Task: estimate the PBEsol+DMFT result for Fe6IrAl (C2/m, No. 12).
Answer: largest lasting moment of a d shell in the paramagnet 2.176 μB and largest instantaneous moment of a d shell 2.555 μB

Task: estimate the PBEsol+DMFT result for a neutral Se vacancy (V_{Se}) in Ca2Mn2O2SSe (P1, No. 1) (32 atoms/cell).
Answer: largest lasting moment of a d shell in the paramagnet 4.823 μB and largest instantaneous moment of a d shell 4.842 μB

Task: estimate the PBEsol+DMFT result for a neutral Rh-on-Ga antisite defect (Rh_{Ga}) (8-fold site) in CrRh4Ga3 (R-3m, No. 166) (32 atoms/cell).
Answer: largest lasting moment of a d shell in the paramagnet 3.650 μB and largest instantaneous moment of a d shell 3.848 μB

Task: estimate the PBEsol+DMFT result for Sr2TiTaO6 (Fm-3m, No. 225).
Answer: largest lasting moment of a d shell in the paramagnet 0.272 μB and largest instantaneous moment of a d shell 1.308 μB

Task: estimate the PBEsol+DMFT result for a Ti dopant on a P site (Ti_{P}) in BaMnP2S8 (P-3, No. 147) (1 of 6 replaced).
Answer: largest lasting moment of a d shell in the paramagnet 3.266 μB and largest instantaneous moment of a d shell 3.494 μB

Task: estimate the PBEsol+DMFT result for Co2Pt (I4/mmm, No. 139).
Answer: largest lasting moment of a d shell in the paramagnet 1.033 μB and largest instantaneous moment of a d shell 1.711 μB

Q: What does PBEsol+DMFT give for MnC2O6 (R-3, No. 148)?
A: The largest lasting moment of a d shell in the paramagnet is 2.973 μB and the largest instantaneous moment of a d shell is 3.169 μB.

Task: estimate the PBEsol+DMFT result for the (110) facet of FeAuZn (P4/nmm, No. 129) (8.3 Å slab).
Answer: largest lasting moment of a d shell in the paramagnet 2.340 μB and largest instantaneous moment of a d shell 2.611 μB

Task: estimate the PBEsol+DMFT result for the (001) facet of RuIr (Pmma, No. 51) (4.7 Å slab).
Answer: largest lasting moment of a d shell in the paramagnet 0.159 μB, largest instantaneous moment of a d shell 1.607 μB and mass enhancement of the quasiparticles 1.127

Q: What does PBEsol+DMFT give for Si substituting for Co in Co2B (I4/mcm) (6.25% Si)?
A: The largest lasting moment of a d shell in the paramagnet is 0.467 μB and the largest instantaneous moment of a d shell is 1.494 μB.

Q: What does PBEsol+DMFT give for the (11-20) facet of Co2Pt2Ni3 (R-3m, No. 166) (3.9 Å slab)?
A: The largest lasting moment of a d shell in the paramagnet is 1.767 μB, the largest instantaneous moment of a d shell is 1.953 μB and the mass enhancement of the quasiparticles is 4.289.

Task: estimate the PBEsol+DMFT result for the (111) surface of Y2FeGa6 (Fm-3m) (14.8 Å film).
Answer: largest lasting moment of a d shell in the paramagnet 1.366 μB, largest instantaneous moment of a d shell 2.078 μB and mass enhancement of the quasiparticles 2.212

Q: What does PBEsol+DMFT give for the (100) surface of BaMnAs2O8 (C2/m) (8.1 Å film) (remark: not the ground state)?
A: The largest lasting moment of a d shell in the paramagnet is 2.608 μB and the largest instantaneous moment of a d shell is 2.902 μB.

Q: What does PBEsol+DMFT give for FeCoPt (P-6m2)?
A: The largest lasting moment of a d shell in the paramagnet is 2.495 μB and the largest instantaneous moment of a d shell is 2.757 μB.

Q: What does PBEsol+DMFT give for CrRh3 (P6_3/mmc, No. 194)?
A: The largest lasting moment of a d shell in the paramagnet is 0.777 μB and the largest instantaneous moment of a d shell is 2.291 μB.

Task: estimate the PBEsol+DMFT result for Fe4Co3NiB4 (Amm2, No. 38).
Answer: largest lasting moment of a d shell in the paramagnet 0.891 μB and largest instantaneous moment of a d shell 1.938 μB

Q: What does PBEsol+DMFT give for the (100) facet of KMnCl3 (P4/mbm, No. 127) (10.3 Å slab) (remark: not the ground state)?
A: The largest lasting moment of a d shell in the paramagnet is 4.872 μB and the largest instantaneous moment of a d shell is 4.885 μB.

Q: What does PBEsol+DMFT give for NiRhCo8Pt (Cm, No. 8)?
A: The largest lasting moment of a d shell in the paramagnet is 1.012 μB, the largest instantaneous moment of a d shell is 1.701 μB and the mass enhancement of the quasiparticles is 2.504.

Task: estimate the PBEsol+DMFT result for Co2Hf3Ge4 (C2/m, No. 12).
Answer: largest lasting moment of a d shell in the paramagnet 0.251 μB and largest instantaneous moment of a d shell 1.395 μB

Q: What does PBEsol+DMFT give for an Ir dopant on a Co site (Ir_{Co}) in TaRuCoAl (F-43m, No. 216) (1 of 8 replaced)?
A: The largest lasting moment of a d shell in the paramagnet is 1.060 μB and the largest instantaneous moment of a d shell is 1.607 μB.

Task: estimate the PBEsol+DMFT result for Nb24Te7Br (Cmmm) (far pair).
Answer: largest lasting moment of a d shell in the paramagnet 0.103 μB and largest instantaneous moment of a d shell 1.741 μB

Q: What does PBEsol+DMFT give for a vanadium dopant on a Ga site (site 2 of 2) in γ-GaSe (doped with 25% vanadium)?
A: The largest lasting moment of a d shell in the paramagnet is 2.750 μB and the largest instantaneous moment of a d shell is 3.054 μB.

Q: What does PBEsol+DMFT give for a neutral Te vacancy (site 2 of 3) in W2V2S5Te3 (P3m1) (36-atom cell)?
A: The largest lasting moment of a d shell in the paramagnet is 0.680 μB and the largest instantaneous moment of a d shell is 1.940 μB.

Q: What does PBEsol+DMFT give for a Mo dopant on a W site (Mo_{W}) in WMnFe4 (F-43m, No. 216) (1 of 4 replaced)?
A: The largest lasting moment of a d shell in the paramagnet is 3.430 μB and the largest instantaneous moment of a d shell is 3.628 μB.